DFT results

Task: estimate the r2SCAN+rVV10 result for Na2AuAs [Cmcm].
Answer: density 6.01 g/cm³, energy above competing phases -76 meV/atom and cohesive energy 2.84 eV/atom

Task: estimate the r²SCAN result for BaSc3GeN2 [I4/mmm].
Answer: density 4.65 g/cm³, cohesive energy 5.40 eV/atom and states at Fermi level 0.159 per eV per atom